Calculated properties

Formula, Symmetry, Case, Method, (+/-) transition level above the valence band [eV], (+/-) transition level below the conduction band [eV]
δ′-SrSiO3, P21/c, "P on Si's site, site 4e at 0.45 0.65 0.12", HSE, 4.84, 1.67